{"formula": "FePt₂Ni", "sg": "P4/mmm, tetragonal", "xc": "LDA", "total magnetic moment per atom [μ_B/atom]": 1.14}